We ran r²SCAN+rVV10 on r²SCAN geometries on decohesion at a (001) layer of fluorine atoms substituting for silicon in MoSi2 (#139) (C11b-type structure, F coverage 2.44 nm⁻² (1 per 4 in-plane primitive cells), neutral supercell, cut across a 1.33 Å interplanar gap, both faces Si-terminated) (remark: not checked against measurements) and found that its change in work of separation per F solute atom vs. the undoped crystal, without surface relaxation is -2.28 eV, its maximum traction under rigid separation (estimated at the r2SCAN peak-traction opening) is 31.5 GPa and its peak traction change Δσ_max/σ_max,0 relative to the pure crystal (estimated at the r²SCAN peak opening) is -13.3 %.